crystal & space group & theory & remark & Pugh's ductility index (B/G) & longitudinal speed of sound [km s⁻¹] & transverse wave speed c$_T$ [km s⁻¹] & mean sound speed [km s⁻¹] & Debye temperature [K] & theoretical minimum κ$_L$ [W/m·K] \\
\hline
Hf1 O6 Sr1 W1 & P$\bar{3}$1c & r2SCAN meta-GGA & - & 2.22 & 4.82 & 2.56 & 2.86 & 349 & 0.93 \\
Ir2 La6 Pt1 Rh1 & R3 & r2SCAN meta-GGA & metallic, and in good metals electrons carry most of the heat & 2.65 & 2.98 & 1.50 & 1.68 & 160 & 0.34 \\